DFT results

vdW-DF predicts that HfZrSn₂O₈ (P222) (remark: doubtful: the cell and its end members may not have kept one structure) has an enthalpy of mixing ΔH_mix from the P4̄2m end members HfZr₃O₈ and HfSn₃O₈ of 0.773 meV per atom.